Calculated properties

* TiMo₂Zr₆N₃ [C2/m, #12]: DFT (LDA) (remark: doubtful: it includes the strain energy of another functional's geometry) energy of mixing ΔE_mix (reference states: MoZr₂N and TiZr₂N, both in space group Immm) -22.82 meV/atom